First-principles data

1. Co₂AlSi₂ (P-3m1), gap: HSE06, wavelength: 193, period: 100, width: 30, height: 150: r2SCAN, with independent particles n_film(193 nm) 2.62, thin-film extinction coefficient (k) at λ = 193 nm 2.69
2. GeSeS (I-42d), gap: HSE06, wavelength: 193, period: 100, width: 30, height: 150: PBEsol with the gap of HSE06, with independent particles n_film(193 nm) 1.96, thin-film extinction coefficient (k) at λ = 193 nm 1.04
3. Ni₄Nb₂O₉ (Pbcn), gap: HSE06, wavelength: 193, period: 100, width: 30, height: 150: r2SCAN+U with the gap of HSE06, with independent particles n_film(193 nm) 2.42, thin-film extinction coefficient (k) at λ = 193 nm 1.15
4. SbOF (P21/c), gap: HSE06, wavelength: 193, period: 100, width: 30, height: 150: r2SCAN with the gap of HSE06, with independent particles n_film(193 nm) 2.31, thin-film extinction coefficient (k) at λ = 193 nm 0.85
5. tetragonal WSi₂ (I4/mmm), gap: HSE06, wavelength: 193, period: 100, width: 30, height: 150: r2SCAN, with independent particles n_film(193 nm) 2.77, thin-film extinction coefficient (k) at λ = 193 nm 3.60
6. LuBiCl₆ (C2), gap: HSE06, wavelength: 193, period: 100, width: 30, height: 150: PBEsol with the gap of HSE06, with independent particles n_film(193 nm) 2.17, thin-film extinction coefficient (k) at λ = 193 nm 1.23
7. Ta₃Ge (P4₂/n), gap: HSE06, wavelength: 193, period: 100, width: 30, height: 150: r2SCAN, with independent particles n_film(193 nm) 2.20, thin-film extinction coefficient (k) at λ = 193 nm 2.22
8. Cu2VTe2 (R-3m), gap: own, wavelength: 193, period: 100, width: 30, height: 150: r2SCAN+rVV10, with independent particles n_film(193 nm) 2.18, thin-film extinction coefficient (k) at λ = 193 nm 2.41
9. triclinic CuWO₄, gap: G0W0, wavelength: 193, period: 100, width: 30, height: 150: r2SCAN+U with the gap of VASP's G0W0 from r2SCAN, with independent particles n_film(193 nm) 1.78, thin-film extinction coefficient (k) at λ = 193 nm 1.35
10. Mg5ZrTa2N8 (P-1), gap: own, wavelength: 193, period: 100, width: 30, height: 150: r2SCAN, with independent particles n_film(193 nm) 2.21, thin-film extinction coefficient (k) at λ = 193 nm 1.01
11. chalcopyrite LiAlTe₂, gap: own, wavelength: 193, period: 100, width: 30, height: 150: r2SCAN+rVV10, with independent particles n_film(193 nm) 1.83, thin-film extinction coefficient (k) at λ = 193 nm 2.20
12. Nd₂WO₆ (P2₁2₁2₁), gap: HSE06, wavelength: 193, period: 100, width: 30, height: 150: r2SCAN with the gap of HSE06, with independent particles n_film(193 nm) 2.33, thin-film extinction coefficient (k) at λ = 193 nm 1.24
13. KTaSb₂O₆ (Pa-3), gap: HSE06, wavelength: 193, period: 100, width: 30, height: 150: r2SCAN+U with the gap of HSE06, with independent particles n_film(193 nm) 2.09, thin-film extinction coefficient (k) at λ = 193 nm 1.19
14. CaBi₂O₄ (P-1), gap: G0W0, wavelength: 193, period: 100, width: 30, height: 150: r2SCAN with the gap of G0W0 from r2SCAN, with independent particles n_film(193 nm) 2.34, thin-film extinction coefficient (k) at λ = 193 nm 1.24
15. Ca₂TeBr₂ (R3m), gap: G0W0, wavelength: 193, period: 100, width: 30, height: 150: r2SCAN with the gap of G0W0 from r2SCAN, with independent particles n_film(193 nm) 2.47, thin-film extinction coefficient (k) at λ = 193 nm 0.68
16. TaWB₂ (Amm2), gap: HSE06, wavelength: 193, period: 100, width: 30, height: 150: r2SCAN, with independent particles n_film(193 nm) 2.20, thin-film extinction coefficient (k) at λ = 193 nm 2.33